Calculated properties

$\mathrm{Nb_{Hf}}$ in Hf$_3$ZrO$_8$ (space group I$\bar{4}$2m) (site 2a at 0 0 0) was studied in r2SCAN with HSE06 band edges, where its (0/-) defect level above the top of the valence band equals 4.44 eV and its (0/-) defect level below the bottom of the conduction band equals 1.71 eV.

Interstitial P ($\mathrm{P_{i}}$) diffusion in θ-Al$_2$O$_3$ (space group C2/m) (charge state +5) was studied in r2SCAN meta-GGA (remark: r2SCAN's barrier changed by +0.41 eV from the smaller supercell to the larger, so it may not be converged in the cell's size; In r2SCAN a form with the displaced host atom further from the guest, or the host further rearranged, lies up to 0.6 eV below the lowest compact form), where its migration energy (E$_m$) parallel to [0 1 0] equals 2.92 eV, its activation barrier for migration along the (1 0 0) plane (upper bound) equals 3.32 eV and its upper-bound estimate of the three-dimensional migration energy barrier equals 3.68 eV.

Within r2SCAN meta-GGA, the (011) surface of TiW (space group Pmmn) (ending in half a plane of Ti over TiW) is found to have a vacuum work function of 3.66 eV.

Interstitial B ($\mathrm{B_{i}}$) diffusion in GaN (charge state +3) was studied in HSE06 hybrid DFT (remark: this method missed its lab check), where its migration energy within the (0 0 1) plane equals 1.33 eV.

$\mathrm{C_{P}}$ in Ag$_2$P$_3$ (space group C2/m) (site 4i at 0.32 0 0.03, in the growth that favours it most) was studied in r2SCAN with HSE06 band edges, where its formation energy (E$_F$ = E$_g$/2) equals 2.24 eV.

Ba$_2$Re$_6$S$_{11}$ (10$\bar{1}$4) (space group R$\bar{3}$c) (S-terminated, with S, Re and S beneath) was studied in r2SCAN meta-GGA, where its computed surface gap equals 0.95 eV.

Fe$_3$Al$_2$Si$_4$ (001) (space group Cmcm) (terminated by half a layer of FeSi$_2$, with Fe beneath) was studied in r2SCAN meta-GGA, where its direction-averaged surface stress (tensile positive) equals 1.4 N/m.

Within r2SCAN+rVV10 with HSE06 band edges, Se on P's site in NaP15 (space group P-1) (site 2i at 0.11 0.91 0.35, in the growth that favours it most) is found to have a formation energy (E$_F$ = E$_g$/2) of 0.51 eV.